First-principles data

Calculations on tetragonal hafnium diarsenide (HfAs2) (space group I4/mcm, #140) with r²SCAN yield a L* of 74, a color coordinate a* of 1, a CIELAB b* of -3 and a CIELAB chroma of 3.